According to GGA-PBE, ordered Pb3Hg0.5Zn0.5Se4 [P2/m, #10] has an electron effective mass m* of 0.17 mₑ. At the GGA-PBEsol level, ordered YIn0.5Ga0.5O3 [P-6m2, #187] (-1% uniaxial strain along [11-20]) shows an electron effective mass m* of 0.37 mₑ. According to WC, AlTaO4 (aluminium tantalate) [Cmmm, #65] has an electron effective mass m* of 0.83 mₑ. According to GFN1-xTB (tight binding), SnSi4Ge5 [I-4] (-0.8% uniaxial strain along [001]) has an electron effective mass m* of 0.32 mₑ. According to WC, ZrWO5 [I4mm] (remark: doubtful) has an electron effective mass m* of 0.41 mₑ. According to DFT-LDA, ordered W0.5Mo0.5S2 [P-6m2, #187] (+0.5% biaxial strain in the (0001) plane) has an electron effective mass m* of 0.55 mₑ. According to vdW-DF-C09, InGaO3 [Cm] (+1.5% uniaxial strain along [010]) has an electron effective mass m* of 0.19 mₑ. According to GGA-PBE, ordered Sn0.5Si0.5O2 [Cmmm, #65] (at 6 GPa) has an electron effective mass m* of 0.27 mₑ. According to GGA-PBEsol, monoclinic soda ash (+0.75% biaxial strain in the (001) plane) has an electron effective mass m* of 0.61 mₑ. At the PBE+U level, ordered Hf0.5Zr0.25Ti0.25S2 [Pmm2, #25] (at 4.5 GPa) shows an electron effective mass m* of 0.57 mₑ. According to GGA-PBEsol, the lead aluminum tantalum oxide Pb2AlTaO6 [P4/mmm, #123] (remark: doubtful) has an electron effective mass m* of 0.41 mₑ. According to r²SCAN+D3(BJ), Bi2Sb2S3Te3 [R3m] (remark: doubtful: the k-points may have missed a band edge, or a crossing of bands) has an electron effective mass m* of 0.60 mₑ. At the GGA-PBEsol level, Li2TaNbO6 [R-3] (at 3 GPa) shows an electron effective mass m* of 0.61 mₑ. According to GGA-PBEsol, the cesium potassium cadmium selenide CsKCdSe2 [P-4m2, #115] has an electron effective mass m* of 0.27 mₑ. According to optB88-vdW, Pb3ZrHf2O9 [P4mm] has an electron effective mass m* of 0.33 mₑ. At the GGA-PBE level, InGaAl2O6 [Cm] (+0.5% biaxial strain in the (001) plane) shows an electron effective mass m* of 0.28 mₑ. According to DFT-LDA, the indium gallium nitride InGa5N6 [Cm, #8] (+1% uniaxial strain along [001]) has an electron effective mass m* of 0.15 mₑ. At the GLLB-SC level, the gallium aluminum oxide GaAlO3 [P21, #4] (+1.5% uniaxial strain along [100], other dimensions held) shows an electron effective mass m* of 0.47 mₑ. According to r²SCAN+rVV10, GeSb2Se4 [R3m, #160] (remark: doubtful: the gap is so narrow that the bands may be inverted) has an electron effective mass m* of 0.65 mₑ. According to GGA-PBEsol, the lithium strontium tantalum oxide Li2SrTa2O7 [I4/mmm, #139] has an electron effective mass m* of 0.41 mₑ. At the vdW-DF-C09 level, Mg2GeO2Se2 [Cm, #8] (-1.5% uniaxial strain along [010]) shows an electron effective mass m* of 0.27 mₑ. According to GGA-PBE, CuPt-ordered GaP0.5As0.5 (+2.25% biaxial strain in the (0001) plane, other dimensions held) has an electron effective mass m* of 0.03 mₑ. At the r²SCAN level, a two-dimensional crystal of Sc2BiSbSe4Te2 (-1% biaxial strain in its plane) shows an electron effective mass m* of 0.89 mₑ. At the GGA-PBE level, the titanium tungsten oxide TiWO5 [I4mm, #107] (remark: doubtful) shows an electron effective mass m* of 0.38 mₑ.